β-PbF$_{2}$(111)/trigonal Ge$_{2}$Sb$_{2}$Te$_{5}$(0001) interface
functional: r2SCAN+rVV10
work of separation: 0.347 J/m^2
minimum interfacial distance: 3.59 Å
interfacial dipole: 0.0901 eV